DFT results

## (101) surface of α-cristobalite SiO2 with 4.9 Q³ silanols/nm², band of the O-H stretch of hydrogen-bonded OH bonded to Ge (the higher in wavenumber of 2 such; one mode per cell) at the reacting site after the step Ge-O-H* + Hf(NMe2)4 → Ge-O-Hf(NMe2)3* + HNMe2 (earlier: GeCl4 binds at O-H and loses Cl as HCl, then H2O replaces the grafted group's Cl with OH, releasing HCl (three times)), slab model with a cell area of 1.6 nm²
r2SCAN+rVV10 results
remark: such values missed their lab check in r2SCAN+rVV10; the product may have lower forms; rough for a hydrogen-bonded group
Morse-estimated fundamental ν_01: 3167 cm⁻¹